{"compound": "RaLa2Al2O7", "space_group": "I4/mmm", "method": "HSE06", "calculated minimum vertical gap between the valence and conduction bands [eV]": 4.51, "calculated band gap with SOC [eV]": 3.85, "crystal density [g/cc]": 7.34, "E_compound − E_competing phases [meV/atom]": 88}
{"compound": "Zr5Al2B8", "space_group": "P-6m2", "method": "r2SCAN", "enthalpy of formation [eV per atom]": -0.86}
{"compound": "AgZn3", "space_group": "Pmm2", "system": "(010) surface", "method": "r2SCAN", "E_surf [J m⁻²]": 0.92}
{"compound": "Sc4In2O9", "space_group": "P321", "method": "HSE06", "calculated energy gap [eV]": 4.69}
{"compound": "Hg3TeO6", "space_group": "R-3", "system": "temperature: 300", "method": "Boltzmann equation in PET-MAD, on a structure that the potential relaxed and DFT didn't", "off-diagonal share of the lattice thermal conductivity at 300 K in an MLIP-based BTE calculation [%]": 10.68, "Γ_4ph/Γ_total of heat-carrying modes (300 K, BTE, ML potential) [%]": 15.0, "Λ50 at 300 K (phonon BTE, MLIP) [nm]": 26.9, "MLIP lattice thermal conductivity in the a direction at 300 K from the phonon BTE [W/(m·K)]": 1.93, "κph,b (300 K, MLIP + BTE) [W/(m·K)]": 1.93, "lattice thermal conductivity along the c axis at 300 K (BTE, MLIP) [W/(m·K)]": 0.98}
{"compound": "Hf2Ta2C3Se2", "space_group": "P-3m1", "method": "r²SCAN+rVV10", "enthalpy of formation [eV per atom]": -0.97}
{"compound": "Tl2Hg4AlCl9", "space_group": "P1", "method": "HSEsol", "calculated minimum vertical gap between the valence and conduction bands [eV]": 3.89, "calculated band gap with SOC [eV]": 3.65, "crystal density [g/cc]": 5.07, "E_compound − E_competing phases [meV/atom]": 45}
{"compound": "LiMoO2", "space_group": "R-3m", "method": "r²SCAN+U", "B0 [GPa]": 101}
{"compound": "ZnGa5Al6Nb3O24", "space_group": "Cm", "method": "HSE06", "calculated energy gap [eV]": 1.84}
{"compound": "Sc5ZrN6", "space_group": "C2/m", "method": "r2SCAN", "B0 [GPa]": 222}
{"compound": "FeV3O8", "space_group": "P1", "method": "r²SCAN+U", "atomic volume [Å^3/atom]": 10.1}
{"compound": "BaCoO2", "space_group": "P3121", "method": "r²SCAN+U", "calculated minimum vertical gap between the valence and conduction bands [eV]": 1.91}